AgAuCd4Ga2O8 (C2) by r2SCAN (remark: doubtful: the cell and its end members may not have kept one structure) -> ΔH_mix relative to AgCd2GaO4 (Aem2) and AuCd2GaO4 (Aem2) -0.400 meV/atom